{"compound": "rhombohedral Ca2HfO6Zr", "space_group": "R3", "method": "r²SCAN", "remark": "without LO-TO splitting", "highest zone-center phonon [cm-1]": 662}
{"compound": "Be5Sb2Te4", "space_group": "I-4m2", "method": "r2SCAN+rVV10", "magnetic moment [μB/atom]": 0.0}
{"compound": "triclinic Mg4N4Zr", "space_group": "P-1", "method": "HSE06", "calculated least direct gap [eV]": 2.54}
{"compound": "monoclinic Al4AsIn2P5", "space_group": "Cm", "method": "HSE06", "calculated band gap [eV]": 2.4}
{"compound": "alpha-BaZn2As2", "space_group": "Pnma", "method": "the study of doping limits (r2SCAN, against HSE06's band edges)", "n-type doping limit below the conduction-band bottom [eV]": 0.00, "p-type doping limit above the valence-band top [eV]": -0.90}
{"compound": "monoclinic GaN4SbZn2", "space_group": "Pc", "method": "HSE06", "calculated band gap [eV]": 2.0}
{"compound": "(102) monoclinic IrReSi2 surface", "space_group": "P21", "method": "r²SCAN", "surface energy [J/m2]": 2.1}
{"compound": "tetragonal Ir5NaSi2Zr", "space_group": "P4/mmm", "method": "r²SCAN", "volume [Å³/atom]": 16}